{"compound": "LaAuO3", "space_group": "C2/m", "method": "r2SCAN meta-GGA", "compression modulus [GPa]": 118}
{"compound": "Ca2Ti3O8", "space_group": "C2/m", "method": "HSEsol", "net magnetic moment μ [μB/atom]": 0.00}
{"compound": "hexagonal Laves phase YRu2", "method": "r2SCAN+rVV10", "maximum magnetic moment on an individual atom [μ_B]": 0.08, "μ0M [T]": 0.03, "magnitude of the spin polarisation P at the Fermi energy [%]": 9}
{"compound": "Pt2Ge5", "space_group": "C2/c", "system": "interstitial H", "method": "r2SCAN meta-GGA", "binding energy of a single interstitial H atom [eV]": -0.66, "volume occupied by a single inserted H atom [Å³]": 7.9, "Δμ_tot of the cell upon incorporation of a single H atom [μ_B]": 0.00}
{"compound": "Ti3P-type Nb3Si", "method": "r2SCAN+rVV10", "net magnetic moment μ [μB/atom]": 0.00}
{"compound": "inverse perovskite Sr3GeO", "space_group": "Pnma", "method": "r2SCAN meta-GGA", "theoretical density [g/cc]": 4.53, "E_hull (compound itself excluded from the hull) [meV per atom]": -17, "cohesive energy of the solid [eV atom⁻¹]": 4.02}
{"compound": "LiNi2Cu3", "space_group": "R-3m", "method": "r2SCAN+rVV10", "formation energy from the elements [eV atom⁻¹]": 0.03}
{"compound": "cubic double perovskite Ba2MgWO6", "method": "r2SCAN+U", "shear modulus [GPa]": 82, "elastic modulus [GPa]": 205}
{"compound": "Th3Ga2", "space_group": "P4/mbm", "method": "r2SCAN meta-GGA", "formation energy from the elements [eV atom⁻¹]": -0.46}
{"compound": "Mn5Fe", "space_group": "Cmmm", "system": "(010) surface", "method": "r2SCAN meta-GGA", "remark": "on (010), nearest to Mn", "energy barrier for H2O dissociation from the molecularly adsorbed state (r²SCAN) [eV]": 0.39, "r2SCAN TS energy for H2O dissociation relative to the gas-phase molecule and clean surface [eV]": -0.027}
{"compound": "LaFeRhSi2", "space_group": "I-4m2", "method": "r2SCAN meta-GGA", "volume per atom [A^3/atom]": 17.2}
{"compound": "Sn2O3", "space_group": "R-3", "method": "r2SCAN+rVV10", "volume per atom [A^3/atom]": 16.8}
{"compound": "BaPd5As2(103) slab", "space_group": "Immm", "method": "RPBE", "work function [eV]": 3.91}
{"compound": "NH4BAsO4F", "space_group": "Cc", "method": "r2SCAN+rVV10", "net magnetic moment μ [μB/atom]": 0.00}
{"compound": "NbRh(11-1) slab", "space_group": "P2/m", "method": "r2SCAN meta-GGA", "work function [eV]": 4.24}
{"compound": "PdB2O4", "space_group": "I-42d", "method": "HSE06 hybrid DFT", "calculated energy gap [eV]": 2.93}
{"compound": "PrSc11Al12N24", "space_group": "Pm", "method": "HSE06 hybrid DFT", "formation energy from the elements [eV atom⁻¹]": -1.55}
{"compound": "GaAl2P3", "space_group": "Pmn21", "method": "r2SCAN meta-GGA", "shear modulus [GPa]": 53, "elastic modulus [GPa]": 134}
{"compound": "triclinic BiTaO4(010) slab", "method": "r2SCAN+rVV10", "surface energy per unit area [J/m^2]": 0.85}
{"compound": "MgHg2Te3", "space_group": "Cc", "method": "a fit to the RPA's screening (on r2SCAN's bands)", "inverse screening radius [Å⁻¹]": 1.11}
{"compound": "Hf6Ni16Ge7", "space_group": "Fm-3m", "system": "(110) surface", "method": "RPBE", "remark": "on the Hf2Ni8Ge3 side of (110), with the saddle 0.53 eV below the gas", "RPBE energy barrier for dissociative chemisorption of H2O(g) [eV]": 0.00}
{"compound": "InS", "space_group": "R3m", "method": "HSE06+D3", "calculated energy gap [eV]": 1.67, "measured": "InS (orthorhombic, Pnnm): band gap = 1.9 eV"}
{"compound": "Nd3Dy(20-21) slab", "space_group": "P6_3/mmc", "method": "r2SCAN+rVV10", "work function [eV]": 3.09}
{"compound": "AuPO4", "space_group": "C2/c", "method": "the study of doping limits (r2SCAN, against HSE06's band edges)", "E_CBM − E_pin for n-type doping [eV]": -0.55, "lowest Fermi level attainable by p-type doping, referenced to the VBM [eV]": 0.25}